{"formula": "crystalline SiGe (F-43m) containing 6.25 Al_Si impurities per hundred Si sites (1.5×10²¹ cm⁻³)", "case": "ordered alloy, neutral dopants in a periodic supercell, undoped r2SCAN lattice parameters, without SOC", "xc": "TASK on r2SCAN geometries", "remark": "the same calculation in HSE06 missed its lab check", "hole optical mass from rigid-band filling of the pure host to the same carrier concentration [m₀]": 0.321, "unscreened plasma energy of the undoped host in the rigid-band approximation at the same hole concentration [eV]": 2.51}
{"formula": "surface reaction NH2NH_ads → NH2N_ads + H_ads on single-crystal Cu(111)", "xc": "harmonic transition-state theory on r2SCAN+rVV10//rev-vdW-DF2", "remark": "the same calculation in rev-vdW-DF2 missed its lab check on barriers", "decadic logarithm of the forward rate coefficient in s⁻¹ at 200 °C": -0.4, "decadic logarithm of the forward rate coefficient in s⁻¹ at 300 °C": 2.2, "decadic logarithm of the forward rate coefficient in s⁻¹ at 400 °C": 4.1, "log10(k_rev/s⁻¹) at 300 °C, per site at unit coverages": 5.1}
{"formula": "rock-salt magnesium oxide", "case": "Ni atom occupying a Mg lattice site, neutral charge state, spin moment 2 μB, defect density 1×10²⁰ cm⁻³", "xc": "r2SCAN + T-matrix and Boltzmann transport", "remark": "this method missed its lab check; leaves out scattering by the defect's spin or reorientation", "⟨τph-def⁻¹⟩ at 2 THz (IFC perturbation only) [ns⁻¹]": 0.018, "⟨τph-def⁻¹⟩ at 3 THz (IFC perturbation only) [ns⁻¹]": 0.091, "⟨τph-def⁻¹⟩ at 4 THz (IFC perturbation only) [ns⁻¹]": 0.28, "⟨τph-def⁻¹⟩ at 6 THz (IFC perturbation only) [ns⁻¹]": 1.3, "⟨τph-def⁻¹⟩ at 8 THz (IFC perturbation only) [ns⁻¹]": 7.1, "⟨τph-def⁻¹⟩ at 12 THz (IFC perturbation only) [ns⁻¹]": 16}
{"formula": "amorphous SiO2 with 4.1 OH per nm²", "case": "reaction O-[C3H9Si]* + HfCp(NMe2)3 → O-Hf(C5H5)(NMe2)2* + [C3H9Si]NMe2 (HfCp(NMe2)3 = (cyclopentadienyl)tris(dimethylamido)hafnium) at a full inhibitor layer of (dimethylamino)trimethylsilane (bound by SiMe3(NMe2) + H* → SiC3H9* + C2H7N; 2.8 per nm²), 1.45 nm² cell", "xc": "optB88-vdW//r2SCAN+rVV10", "remark": "not checked against measurements; one patch of a glass that a learned potential made; the slab has a lower form", "adsorbed-product state energy with respect to the isolated reactants [eV]": -0.45, "ΔE, separated reactants → separated products [eV]": -0.25}
{"formula": "a-Si3N4 with an areal density of 4.3 per nm² for NH2 and 4.3 per nm² for NH", "case": "reaction N-H* + Ru(dmpd)2 → N-Ru(dmpd)* + Hdmpd (Ru(dmpd)2 = bis(2,4-dimethylpentadienyl)ruthenium), lateral cell area: 1.16 nm²", "xc": "optB88-vdW//r2SCAN+rVV10", "remark": "r2SCAN+rVV10 missed its lab check on barriers; its edge-sharing tetrahedra may be unusually reactive; one patch of a glass that a learned potential made; the slab has a lower form", "activation barrier from the adsorbed state [eV]": 1.09, "apparent activation energy relative to the separated reactants [eV]": 0.06}
{"formula": "zinc-blende indium phosphide", "sg": "F-43m", "case": "Be atom occupying an In lattice site, each chemical potential set to the energy per atom of the pure element", "xc": "r2SCAN+rVV10 with HSE06 band edges", "remark": "not checked against measurements", "midgap formation energy [eV]": 0.59, "q minimizing the formation energy E_f(q) at EF = Eg/2 above the VBM [e]": -1}
{"formula": "pristine (010) facet of Pnma NiSi (smallest lattice constant b)", "case": "surface Si atom (bonded to 4 Ni and Si, and to Cl of the adsorbate; 0.1 Å above the adsorbate-free surface's top heavy atom; one of 2 alike) beside intact adsorbed SnCl4, adsorbate coverage of 0.89 per nm²", "xc": "r2SCAN ΔSCF on r2SCAN+rVV10 geometries", "remark": "its lab check passed, but had no case like this; the thin slab distorts; the surface is metastable, as it has a lower form; partly dissociated, with a bond stretched by over 18%; at best metastable, as a reacted form is lower", "binding energy Eb of the silicon 2p3/2 level with respect to the Fermi energy after calibration to one experimental line [eV]": 99.91, "EB(Si 2p3/2) − EB(substrate Si 2p3/2) [eV]": 0.35, "Si 2p3/2 CLS in the initial-state approximation, relative to the substrate peak [eV]": 0.28, "ΔBE_final(Si 2p3/2) vs. substrate peak [eV]": 0.07}
{"formula": "AlN(0001) (top-layer Al sites: 75% Al-OH, 25% Al-H2O)", "case": "etch step *Al + *OH + HBr(g) → *Al-Br + H2O(g) (HBr turning OH into H2O), periodic slab with a lateral area of 1.00 nm²", "xc": "r2SCAN+rVV10", "remark": "other bonds change too; the polar slab has an unscreened field; the saddle covers only a later part of the step; the saddle may be that of another motion; the surface is metastable, as it has a lower form", "zero-point correction to the activation barrier (from the start of the path) [eV]": 0.02, "transition-state ZPVE relative to that of the separated reactants [eV]": 0.15}